Calculated properties

| Crystal | Space group | System | Functional | Remark | Result |
|---|---|---|---|---|---|
| orthorhombic MnNi2Ge3(010) surface | #62 | - | r2SCAN | - | WF 4.79 eV |
| monoclinic In3AsSe3 | #8 | - | an optimally tuned hybrid (PBE-based, with a spin-orbit correction) | - | min. direct gap minus Eg (optimally tuned hybrid DFT) 0.00 eV |
| rutile CrO2 | #136 | - | r2SCAN, for the best-conducting or the mean polarisation | above a zero of ε1 at 0.79 eV that is too damped to count | lowest plasmon energy for the electric field along the most conductive direction or averaged over directions 10.26 eV |
| monoclinic CsHgAlTe3 | #14 | - | r2SCAN | - | ρ 4.93 g/cm3; E_coh per atom 2.63 eV/atom |
| trigonal CsSrAsO3 | #143 | - | r2SCAN | - | ρ 4.53 g/cm3; E_coh per atom 4.51 eV/atom |
| rhombohedral SnBi6Sb2Se | #160 | - | r2SCAN+rVV10 | - | elastic shear modulus 20 GPa; Young's modulus 50 GPa |
| rhombohedral KTiPtAuSb2 | #160 | - | r2SCAN | - | volume 25.9 Å³/atom |
| tetragonal Mg4ZnTi15N20 | #83 | - | r2SCAN | - | ρ 5.08 g/cm3; decomposition energy ΔEd (compound minus competing phases) 21 meV atom⁻¹; E_coh per atom 6.06 eV/atom; N(EF) 0.23 per eV per atom |
| orthorhombic SrSe3 | #41 | - | r2SCAN+rVV10 | - | ρ 4.76 g/cm3; decomposition energy ΔEd (compound minus competing phases) 53 meV atom⁻¹; E_coh per atom 3.65 eV/atom |
| MnFe3O5 | Cmcm | - | Boltzmann equation in r2SCAN+U | without scattering by spins | lattice thermal conductivity anisotropy κ_max/κ_min at 300 K (r2SCAN+U, BTE) 1.86; minimum over directions of the lattice thermal conductivity κl at 300 K from Boltzmann transport using r2SCAN with a Hubbard U correction 3.74 W/(m·K); r2SCAN+U direction-averaged lattice thermal conductivity κL at 300 K 5.10 W/(m·K) |
| monoclinic RbSbS2 | #15 | - | r2SCAN+rVV10 | - | ΔEf -0.86 eV/atom |
| CuAu-ordered CuAlS2 | - | carriers: electrons | PBEsol, with the gap widened to HSE06's | - | high-frequency dielectric constant with the band gap corrected to the HSE06 value 5.6; static dielectric constant with the band gap corrected to the HSE06 value 7.7 |
| orthorhombic NO2F | #42 | - | r2SCAN+rVV10 | - | elastic shear modulus 5 GPa; Young's modulus 13 GPa |
| orthorhombic RbBa2GaSe4 | #62 | - | r2SCAN | - | ρ 4.83 g/cm3; E_coh per atom 3.94 eV/atom |
| orthorhombic Sc3As2S | #71 | - | r2SCAN+rVV10 | - | elastic shear modulus 68 GPa; Young's modulus 166 GPa |
| FeAuO2 | P63/mmc | - | r2SCAN+U | - | ΔEf -1.09 eV/atom |